DFT results

Within DFT (LDA), Se-In-In-S-S-In-In-Se (bottom to top) In2SSe bilayer of GaSe-type layers in AbbA BccB stacking (stacking order: bottom → top, anions: uppercase) (remark: not checked against measurements) is found to have a VBM relative to the vacuum level above of -5.914 eV and a conduction band edge with respect to the vacuum level above the slab of -4.656 eV.
P_Ni at the Σ7 (321)[-111] STGB in CsCl-type NiAl (solute coverage of 1.09 nm⁻²) was studied in DFT (r2SCAN) (remark: not checked against measurements), where its segregation energy from the same sort of site in bulk NiAl (negative if bound) at the most stable site equals -1.65 eV.